Q: What does SevenNet-l3i5 (machine-learned potential) give for HfZrN2 [Cm]?
A: The formation energy is -1.8 eV per atom.